Computed values

## clean W(110), bis(acetylacetonato)dioxomolybdenum adsorbed on a full inhibitor layer of bis(dimethylamino)dimethylsilane (bound by SiMe2(NMe2)2 → SiC4H12N* + C2H6N*; 1.3 per nm²), 1.48 nm² surface unit cell, gas-phase pressure of 10 Pa
transition-state theory on optB88-vdW//r²SCAN+rVV10 results
remark: not checked against measurements; the inhibitors move aside, over an unknown barrier; with estimated vibrations
log10(θ) at adsorption-desorption equilibrium for the intact molecule, 250 °C, reactions ignored: 0.0

## a-HfO₂ slab with 6.7 surface OH per nm², MoO2Cl2 adsorbed on a full inhibitor layer of bis(dimethylamino)dimethylsilane (bound by SiMe2(NMe2)2 + H* → SiC4H12N* + C2H7N; 1.7 per nm²), less one molecule per cell,, 1.19 nm² surface unit cell, gas-phase pressure of 10 Pa
transition-state theory on rev-vdW-DF2//r²SCAN+rVV10 results
remark: not checked against measurements; one patch of a glass that a learned potential made; with estimated vibrations
log10(θ) at adsorption-desorption equilibrium for the intact molecule, 400 °C, reactions ignored: -4.8

## clean Cu(111), Si(NCO)4 adsorbed on a full inhibitor layer of aniline (bound by aniline → C6H6N* + ½ H2; 5.4 per nm²), less one molecule per cell,, 1.48 nm² surface unit cell, gas-phase pressure of 10 Pa
transition-state theory on rev-vdW-DF2//r²SCAN+rVV10 results
remark: not checked against measurements; with estimated vibrations
log10(θ) at adsorption-desorption equilibrium for the intact molecule, 250 °C, reactions ignored: -10.7

## clean TiN(100) surface, Mo(CO)6 adsorbed on a full inhibitor layer of acetic acid (bound by AcOH → C2H3O2* + ½ H2; 5.6 per nm²), less one molecule per cell,, 1.78 nm² surface unit cell, gas-phase pressure of 10 Pa
transition-state theory on r²SCAN+rVV10 results
remark: not checked against measurements; with estimated vibrations
log10(θ) at adsorption-desorption equilibrium for the intact molecule, 250 °C, reactions ignored: -6.1

## bare Ru(0001), tetrakis(dimethylamido)hafnium adsorbed on a full inhibitor layer of butylsilane (bound by SiH3(nBu) → SiC4H10* + H2; 6.3 per nm²), 1.57 nm² cell, gas at 10 Pa
transition-state theory on rev-vdW-DF2//r²SCAN+rVV10 results
remark: not checked against measurements; the reference layer relaxed to a lower form; with estimated vibrations
log10(θ) at adsorption-desorption equilibrium for the intact molecule, 250 °C, reactions ignored: -10.5

## bare tetragonal W₂N(001), β-Mo₂N-type, bis(ethylcyclopentadienyl)ruthenium adsorbed on a full inhibitor layer of (dimethylamino)trimethylsilane (bound by SiMe3(NMe2) → SiC5H14N* + ½ H2; 2.0 per nm²), 1.46 nm² surface unit cell, gas-phase pressure of 10 Pa
transition-state theory on rev-vdW-DF2//r²SCAN+rVV10 results
remark: not checked against measurements; its electronic state is in doubt; the slab has a lower form; with estimated vibrations
log10(θ) at adsorption-desorption equilibrium for the intact molecule, 250 °C, reactions ignored: -6.4

## amorphous Si3N4 with 4.3 NH2 and 4.3 NH per nm², bis(1-dimethylamino-2-propoxo)nickel adsorbed, 2.33 nm² cell, gas at 10 Pa
transition-state theory on rev-vdW-DF2//r²SCAN+rVV10 results
remark: not checked against measurements; a lower, reacted state exists; one patch of a glass that a learned potential made; the slab has a lower form
log10(θ) at adsorption-desorption equilibrium for the intact molecule, 250 °C, reactions ignored: -5.5

## dehydrated surface of amorphous SiO₂ bearing strained, exposed Si centers and 1.4 free OH groups per square nanometer, methoxo(methyl)bis(methylcyclopentadienyl)hafnium adsorbed, 1.45 nm² surface unit cell, gas-phase pressure of 10 Pa
transition-state theory on optB88-vdW//r²SCAN+rVV10 results
remark: not checked against measurements; one patch of a glass that a learned potential made; the slab has a lower form
log10(θ) at adsorption-desorption equilibrium for the intact molecule, 250 °C, reactions ignored: 0.0

## clean Co(0001), tricarbonyl(cycloheptatriene)molybdenum adsorbed, 0.84 nm² surface unit cell, gas-phase pressure of 10 Pa
transition-state theory on rev-vdW-DF2//r²SCAN+rVV10 results
remark: this method missed its lab check on desorption
log10(θ) at adsorption-desorption equilibrium for the intact molecule, 250 °C, reactions ignored: 0.0

## disordered RuO₂/Ru(0001) with 3.8 OH nm⁻², a stand-in for ruthenium's native oxide, MoCl5 adsorbed on a full inhibitor layer of acetylacetone (enol) (bound by Hacac + OH* → C5H7O2* + H2O; 2.5 per nm²), 1.57 nm² surface unit cell, gas-phase pressure of 10 Pa
transition-state theory on rev-vdW-DF2//r²SCAN+rVV10 results
remark: not checked against measurements; its electronic state is in doubt; one patch of a glass that a learned potential made; with estimated vibrations
log10(θ) at adsorption-desorption equilibrium for the intact molecule, 400 °C, reactions ignored: -3.6